Calculated properties

[PBEsol] T′-lanthanum cuprate (I4/mmm): length of lattice vector a = 3.959 angstrom, unit-cell parameter c = 12.51 angstrom, density ρ = 6.863 g/cm^3, nearest-neighbor distance averaged over all atoms = 2.193 angstrom; vs experimental value: a = 3.77, c = 13.25 Å (K2NiF4 type); La2CuO4 (Cmce): density 7.03 g/cm³ (single crystal, annealed in N2)
[r2SCAN] monoclinic Zr₄HfTaMo₂C₈ (C2/m), +2% biaxial strain in the (001) plane: length of lattice vector a = 11.41 angstrom, b = 6.584 angstrom, unit-cell parameter c = 6.463 angstrom, density ρ = 8.561 g/cm^3, nearest-neighbor distance averaged over all atoms = 2.282 angstrom, shortest Zr nearest-neighbour distance = 2.321 angstrom